DFT results

We ran PBEsol + Boltzmann transport on cubic niobium(IV) carbide (remark: the same calculation in r2SCAN missed its lab check; the mean free path is too short for Boltzmann transport to be reliable) and found that its electron mean free path at 295 K, as ρλ over the phonon-limited resistivity is 3.95 nm and its current-weighted electron mean free path at 295 K is 4.13 nm.

We ran r2SCAN + SOC + Boltzmann transport on hexagonal rhodium monoboride (remark: the same calculation in r2SCAN missed its lab check) and found that its electron mean free path at 295 K, as ρλ over the phonon-limited resistivity (along a) is 26.3 nm, its electron mean free path at 295 K, as ρλ over the phonon-limited resistivity (along c) is 23.1 nm, its current-weighted electron mean free path at 295 K (along a) is 27.7 nm and its current-weighted electron mean free path at 295 K (along c) is 24.0 nm.

When Ca$_2$MgPt$_2$ (Immm, No. 71) is calculated with r2SCAN + SOC + Boltzmann transport (remark: the same calculation in r2SCAN missed its lab check), the electron mean free path at 295 K, as ρλ over the phonon-limited resistivity (along a) is 14.7 nm, the electron mean free path at 295 K, as ρλ over the phonon-limited resistivity (along b) is 11.0 nm, the electron mean free path at 295 K, as ρλ over the phonon-limited resistivity (along c) is 15.0 nm, the current-weighted electron mean free path at 295 K (along a) is 15.9 nm, the current-weighted electron mean free path at 295 K (along b) is 12.3 nm and the current-weighted electron mean free path at 295 K (along c) is 16.7 nm.

We ran RPBE + Boltzmann transport on Al$_5$Mo (R$\bar{3}$c, No. 167) (remark: the same calculation in r2SCAN missed its lab check) and found that its electron mean free path at 295 K, as ρλ over the phonon-limited resistivity (along a) is 10.4 nm, its electron mean free path at 295 K, as ρλ over the phonon-limited resistivity (along c) is 9.15 nm, its current-weighted electron mean free path at 295 K (along a) is 11.3 nm and its current-weighted electron mean free path at 295 K (along c) is 10.7 nm.